DFT results

| compound | case | theory | remark | result |
|---|---|---|---|---|
| one Cl atom replacing one O atom in amorphous In-Ga-Zn oxide (In:Ga:Zn atomic ratio 4:1:1) | on the oxygen site formerly bound to gallium at 2.00 Å, zinc at 2.07 Å and indium at 2.27 and 2.30 Å | HSE06 (relaxed in HSE06) | a learned potential made the glass; not checked against measurements; one site in one model; includes a lasting rearrangement of the glass | energy of the oxygen vacancy filling reaction with half a molecule of Cl2 (defect charge +2 unfilled and +1 filled, Fermi level at the conduction band minimum, negative if favoured) -0.94 eV |
| Cl_O in a-InGaZnO4 | on the oxygen site formerly bound to zinc at 1.97 Å, gallium at 2.01 Å and indium at 2.11 and 2.54 Å | HSE06 | a learned potential made the glass; not checked against measurements; one site in one model | energy of the oxygen vacancy filling reaction with half a molecule of Cl2 (defect charge 0 unfilled and +1 filled, Fermi level at the conduction band minimum, negative if favoured) -1.80 eV; energy of the oxygen vacancy filling reaction with half a molecule of Cl2 (defect charge +2 unfilled and +1 filled, Fermi level at the conduction band minimum, negative if favoured) -2.25 eV |
| O-site F in amorphous Ga-Zn mixed oxide ([Ga]:[Zn] = 2:1) | in place of an O atom that had two Ga neighbors at 1.83 and 1.94 Å and one Zn neighbor at 2.09 Å | HISS | a learned potential made the glass; not checked against measurements; one site in one model | energy of the oxygen vacancy filling reaction with half a molecule of F2 (defect charge 0 unfilled and +1 filled, Fermi level at the conduction band minimum, negative if favoured) -4.05 eV; energy of the oxygen vacancy filling reaction with half a molecule of F2 (defect charge +2 unfilled and +1 filled, Fermi level at the conduction band minimum, negative if favoured) -6.19 eV |
| O-site N in amorphous Ga-Zn mixed oxide ([Ga]:[Zn] = 1:5) | original O-site coordination: 1 Ga + 3 Zn at 1.82, 1.94, 2.07 and 2.11 Å, respectively | r²SCAN | a learned potential made the glass; not checked against measurements, and a related check on crystals missed; one site in one model; includes a lasting rearrangement of the glass | energy of the oxygen vacancy filling reaction with half a molecule of N2 (defect charge 0 unfilled and -1 filled, Fermi level at the conduction band minimum, negative if favoured) 0.52 eV; energy of the oxygen vacancy filling reaction with half a molecule of N2 (defect charge +2 unfilled and -1 filled, Fermi level at the conduction band minimum, negative if favoured) 0.27 eV |
| Cl on O's site in amorphous In-Ga-Zn oxide (In:Ga:Zn = 1:1:2) | mean over sites | HISS | a learned potential made the glass; not checked against measurements; the sites that gave a value needn't be typical | energy of the oxygen vacancy filling reaction with half a molecule of Cl2 (defect charge 0 unfilled and +1 filled, Fermi level at the conduction band minimum, negative if favoured) -1.52 eV |
| O-site F in amorphous In-Ga mixed oxide ([In]:[Ga] = 1:1) | O site, d(In–O) = 2.05, 2.06, 2.09 Å in the defect-free cell | r²SCAN | a learned potential made the glass; not checked against measurements; one site in one model | energy of the oxygen vacancy filling reaction with half a molecule of F2 (defect charge 0 unfilled and +1 filled, Fermi level at the conduction band minimum, negative if favoured) -4.26 eV; energy of the oxygen vacancy filling reaction with half a molecule of F2 (defect charge +2 unfilled and +1 filled, Fermi level at the conduction band minimum, negative if favoured) -4.91 eV |
| O-site F in amorphous Ga-Zn mixed oxide ([Ga]:[Zn] = 1:1) | O site, original bond lengths 1.79 Å (Ga), 1.90 Å (Zn), 1.95 Å (Zn) | HSE06 (relaxed in HSE06) | a learned potential made the glass; not checked against measurements; one site in one model | energy of the oxygen vacancy filling reaction with half a molecule of F2 (defect charge 0 unfilled and +1 filled, Fermi level at the conduction band minimum, negative if favoured) -3.75 eV; energy of the oxygen vacancy filling reaction with half a molecule of F2 (defect charge +2 unfilled and +1 filled, Fermi level at the conduction band minimum, negative if favoured) -5.59 eV |
| N on O's site in amorphous In-Ga-Zn oxide (In:Ga:Zn = 5:1:3) | at an O site originally bonded to Ga at 1.88 Å, In at 2.16 Å, In at 2.18 Å, In at 2.23 Å | DD-PBE0 | a learned potential made the glass; not checked against measurements, and a related check on crystals missed; one site in one model | energy of the oxygen vacancy filling reaction with half a molecule of N2 (defect charge 0 unfilled and -1 filled, Fermi level at the conduction band minimum, negative if favoured) 0.95 eV; energy of the oxygen vacancy filling reaction with half a molecule of N2 (defect charge +2 unfilled and -1 filled, Fermi level at the conduction band minimum, negative if favoured) 1.16 eV |
| one F atom replacing one O atom in amorphous In-Ga-Zn oxide (In:Ga:Zn atomic ratio 2:1:2) | original O-site coordination: 1 Ga + 3 Zn at 1.90, 2.05, 2.05 and 2.05 Å, respectively | HSE06 (relaxed in HSE06) | a learned potential made the glass; not checked against measurements; one site in one model | energy of the oxygen vacancy filling reaction with half a molecule of F2 (defect charge 0 unfilled and +1 filled, Fermi level at the conduction band minimum, negative if favoured) -5.04 eV |
| Cl on O's site in amorphous In2O3 | mean over sites | HSE06 | a learned potential made the glass; not checked against measurements; the sites that gave a value needn't be typical | energy of the oxygen vacancy filling reaction with half a molecule of Cl2 (defect charge 0 unfilled and +1 filled, Fermi level at the conduction band minimum, negative if favoured) -1.62 eV; energy of the oxygen vacancy filling reaction with half a molecule of Cl2 (defect charge +2 unfilled and +1 filled, Fermi level at the conduction band minimum, negative if favoured) -0.91 eV |
| O-site F in amorphous In-Zn mixed oxide ([In]:[Zn] = 2:1) | O site, d(In–O) = 2.09, 2.09, 2.12 Å in the defect-free cell | HISS | a learned potential made the glass; not checked against measurements; one site in one model | energy of the oxygen vacancy filling reaction with half a molecule of F2 (defect charge 0 unfilled and +1 filled, Fermi level at the conduction band minimum, negative if favoured) -4.54 eV; energy of the oxygen vacancy filling reaction with half a molecule of F2 (defect charge +2 unfilled and +1 filled, Fermi level at the conduction band minimum, negative if favoured) -3.90 eV |
| N on O's site in amorphous In-Ga oxide (In:Ga = 1:2) | at an O site originally bonded to Ga at 1.86 Å, Ga at 1.87 Å, Ga at 2.06 Å | HISS | a learned potential made the glass; not checked against measurements, and a related check on crystals missed; one site in one model | energy of the oxygen vacancy filling reaction with half a molecule of N2 (defect charge 0 unfilled and -1 filled, Fermi level at the conduction band minimum, negative if favoured) -0.68 eV; energy of the oxygen vacancy filling reaction with half a molecule of N2 (defect charge +2 unfilled and -1 filled, Fermi level at the conduction band minimum, negative if favoured) -0.99 eV |
| one F atom replacing one O atom in amorphous In-Ga-Zn oxide (In:Ga:Zn atomic ratio 10:1:1) | original O-site coordination: 1 Zn + 3 In at 2.03, 2.13, 2.16 and 2.37 Å, respectively | DD-PBE0 | a learned potential made the glass; not checked against measurements; one site in one model | energy of the oxygen vacancy filling reaction with half a molecule of F2 (defect charge 0 unfilled and +1 filled, Fermi level at the conduction band minimum, negative if favoured) -3.96 eV; energy of the oxygen vacancy filling reaction with half a molecule of F2 (defect charge +2 unfilled and +1 filled, Fermi level at the conduction band minimum, negative if favoured) -4.04 eV |
| one N atom replacing one O atom in amorphous In-Ga-Zn oxide (In:Ga:Zn atomic ratio 1:3:2) | in place of an O atom that had two Ga neighbors at 1.82 and 1.83 Å and one Zn neighbor at 1.99 Å | r²SCAN | a learned potential made the glass; not checked against measurements, and a related check on crystals missed; one site in one model | energy of the oxygen vacancy filling reaction with half a molecule of N2 (defect charge 0 unfilled and -1 filled, Fermi level at the conduction band minimum, negative if favoured) 0.01 eV; energy of the oxygen vacancy filling reaction with half a molecule of N2 (defect charge +2 unfilled and -1 filled, Fermi level at the conduction band minimum, negative if favoured) -1.39 eV |
| one F atom replacing one O atom in amorphous In-Ga-Zn oxide (In:Ga:Zn atomic ratio 1:2:1) | in place of an O atom that had two Ga neighbors at 1.85 and 1.86 Å and one In neighbor at 2.22 Å | DD-PBE0 | a learned potential made the glass; not checked against measurements; one site in one model | energy of the oxygen vacancy filling reaction with half a molecule of F2 (defect charge 0 unfilled and +1 filled, Fermi level at the conduction band minimum, negative if favoured) -4.44 eV; energy of the oxygen vacancy filling reaction with half a molecule of F2 (defect charge +2 unfilled and +1 filled, Fermi level at the conduction band minimum, negative if favoured) -4.60 eV |
| F on O's site in amorphous In-Zn oxide (In:Zn = 1:1) | mean over sites | HSE06 (relaxed in HSE06) | a learned potential made the glass; not checked against measurements; the sites that gave a value needn't be typical | energy of the oxygen vacancy filling reaction with half a molecule of F2 (defect charge 0 unfilled and +1 filled, Fermi level at the conduction band minimum, negative if favoured) -4.48 eV |